Relaxed structures from a DFT study of Cu substituting for W at the coincidence interface of tetragonal WSi2(110) with Si-terminated 3C-SiC(111)

They can include metastable forms and reference structures, such as a clean host or a free molecule. Learned potentials proposed many of the starting structures, and made any amorphous part.

A slab (C36CuSi84W23, net moment 8.7 μB), relaxed in r2SCAN with the first 30 atoms held:
144
Lattice="9.0288 0 0 4.4595 7.8506 0 0 0 34.72" pbc="T T F"
Si 7.448 2.585 14.011
Si 13.433 7.814 14.011
Si 4.469 2.589 14.061
Si 10.497 2.604 14.068
Si 5.922 5.197 14.061
Si 11.966 5.221 14.061
Si 8.931 5.202 14.188
Si 7.412 7.81 14.188
Si 10.431 7.822 14.177
C 8.975 1.719 14.557
C 4.418 4.321 14.622
C 2.96 1.752 14.811
C 5.986 1.759 14.758
C 7.391 4.272 14.752
C 10.493 4.323 14.811
C 5.844 6.931 14.752
C 8.92 6.942 14.765
C 11.994 6.95 14.758
Si 8.912 1.682 16.43
Si 4.374 4.296 16.503
Si 4.36 1.635 16.777
W 6.633 2.964 16.818
Si 11.082 5.598 16.777
W 4.332 6.918 16.818
Si 2.108 0.339 16.876
Si 6.671 0.378 16.922
W 2.113 2.98 16.853
Si 8.843 4.28 16.876
Si 6.616 5.601 16.881
W 8.863 6.908 16.993
Si 4.461 2.591 6.5
Si 7.47 2.596 6.518
Si 10.482 2.596 6.517
Si 5.953 5.215 6.506
Si 8.958 5.214 6.513
Si 11.963 5.213 6.5
Si 7.437 7.828 6.513
Si 10.441 7.827 6.509
Si 13.455 7.827 6.518
C 2.962 1.72 7.138
C 5.965 1.719 7.133
C 8.979 1.721 7.138
C 4.446 4.337 7.112
C 7.457 4.34 7.141
C 10.466 4.34 7.138
C 5.935 6.954 7.141
C 8.941 6.954 7.144
C 11.948 6.952 7.133
Si 2.961 1.717 9.036
Si 5.96 1.715 9.031
Si 8.976 1.719 9.037
Si 4.443 4.336 9.01
Si 7.455 4.34 9.039
Si 10.463 4.341 9.036
Si 11.943 6.949 9.031
Si 5.934 6.952 9.039
Si 8.938 6.952 9.043
C 5.945 3.463 9.648
C 4.426 6.072 9.648
C 1.459 0.846 9.666
C 4.463 0.838 9.685
C 7.468 0.841 9.654
C 2.947 3.465 9.653
C 8.964 3.465 9.667
C 7.442 6.081 9.689
C 10.441 6.081 9.685
Si 7.463 0.839 11.543
Si 2.947 3.465 11.542
Si 5.946 3.46 11.534
Si 4.424 6.075 11.534
Si 1.458 0.847 11.559
Si 4.46 0.829 11.589
Si 8.964 3.464 11.559
Si 7.442 6.082 11.593
Si 10.431 6.082 11.589
C 7.451 2.586 12.139
C 13.436 7.815 12.139
C 4.448 2.577 12.179
C 10.484 2.597 12.177
C 5.933 5.203 12.176
C 11.945 5.209 12.179
C 10.437 7.824 12.243
C 8.94 5.188 12.251
C 7.405 7.826 12.251
Si 10.027 2.332 19.024
Si 3.22 3.625 19.023
W 3.252 1.014 19.136
W 7.767 1.017 19.142
Si 5.501 2.344 19.059
Si 7.738 3.606 19.08
W 5.476 4.939 19.118
W 9.994 4.943 19.136
Si 7.725 6.247 19.143
Si 12.261 6.242 19.059
Si 5.434 7.564 19.08
Si 9.981 7.56 19.14
Si 2.132 0.367 21.357
Si 6.657 0.371 21.352
Si 4.366 1.669 21.36
Si 8.886 1.669 21.359
W 2.109 2.979 21.379
W 6.617 2.983 21.379
Si 4.36 4.29 21.356
Si 8.878 4.29 21.358
Si 6.585 5.585 21.363
Si 11.112 5.589 21.36
W 4.339 6.898 21.379
W 8.85 6.903 21.401
W 3.248 1.017 23.647
W 7.765 1.017 23.617
Si 5.5 2.328 23.634
Si 10.023 2.331 23.629
Si 3.222 3.628 23.637
Si 7.74 3.632 23.633
W 9.993 4.941 23.647
Si 7.73 6.252 23.647
Si 12.246 6.251 23.634
Si 5.456 7.555 23.633
Si 9.968 7.554 23.636
W 5.476 4.94 23.658
Si 2.134 0.363 25.933
Si 6.646 0.367 25.855
Si 4.362 1.67 25.932
Si 8.881 1.667 25.852
W 2.08 2.964 25.915
W 6.63 2.962 25.896
Si 4.362 4.292 25.936
Si 8.873 4.295 25.933
Si 6.592 5.59 25.937
Si 11.111 5.587 25.932
W 4.325 6.921 25.896
W 8.875 6.919 25.915
Cu 7.764 1.017 27.887
W 3.248 1.017 28.078
W 5.477 4.942 28.067
W 9.992 4.942 28.078
Si 10.042 2.343 28.237
Si 5.491 2.375 28.208
Si 7.703 3.662 28.207
Si 12.281 6.221 28.208
Si 5.464 7.509 28.207
Si 9.941 7.54 28.238
Si 3.192 3.612 28.262
Si 7.762 6.272 28.262
